Calculated properties

compound & symmetry & system & functional & result \\
\hline
NbIr & P4/mmm & - & r2SCAN & single-crystal elastic constant C13 206.7 GPa; single-crystal elastic constant C33 464.5 GPa; single-crystal elastic constant C44 137.1 GPa; VRH Poisson's ratio 0.326; polycrystalline longitudinal sound velocity 5.320 km s⁻¹; transverse sound velocity v_t of the polycrystalline aggregate 2.704 km s⁻¹ \\
Ti2Cu & Fd-3m & - & PBEsol & mass density 5.885 g/cm^3; average distance from each atom to its closest neighbor 2.549 Å; a-axis lattice constant 11.29 Å; mean distance between the copper site and the 6 closest atoms 2.549 Å \\
Zr2IrPd3Si4 & P-4m2 & - & PET-OMat-S (machine-learned potential) & average volume per atom 16.1 Å^3/atom \\
ordered Ta2In0.5Ga0.5 & C2/m & - & r2SCAN & average DOS within approximately ±0.2 eV of the Fermi level 0.786 states/eV per atom \\
BeMg2Te2Se & Cm & - & PBEsol & directional harmonic mean hole mass ⟨1/m_h*⟩⁻¹ 0.447 m₀; Hill-averaged shear modulus G_H 15.31 GPa; Hill-averaged Young's modulus 41.18 GPa; VRH Poisson's ratio 0.345; polycrystalline longitudinal sound velocity 4.017 km s⁻¹ \\
InGa6Sb7 & R3 & - & HSE06 & CBM effective mass 0.03 m₀ \\
TaHf2S4Se2 & P3m1 & - & HSE06+D3(BJ) & average DOS within approximately ±0.2 eV of the Fermi level 0.232 states/eV per atom \\
Ti3VO8 & Immm & - & r2SCAN & E_f -3.13 eV/atom \\
Hf2NbVO8F2 & Cm & at 4 GPa & PBEsol & computed direct band gap 3.146 eV \\
Sn5S2SeTe2 & R-3m & at 6 GPa & r2SCAN & ΔV/V -9.199 % \\
Ag3Sn2 & C2/m & - & HSE06 & average DOS within approximately ±0.2 eV of the Fermi level 0.314 states/eV per atom \\
TlNiInF6 & P312 & - & SCAN+rVV10 & total magnetic moment per atom 0.22 μB per atom \\
Cu7Si2 & P-3m1 & at 3 GPa & r2SCAN & average volume per atom 11.5 Å^3/atom \\
PdSn4 & Ccce & +2% uniaxial strain along [100] & r2SCAN & computed band gap 0.00 eV \\
Mo3NbW2Ag2 & Pmm2 & at 3 GPa & r²SCAN+D3(BJ) & average DOS within approximately ±0.2 eV of the Fermi level 0.886 states/eV per atom \\
Hf2Zr2Al3 & P6/mmm & -1% biaxial strain in the (0001) plane & HSE06 & average volume per atom 19.0 Å^3/atom \\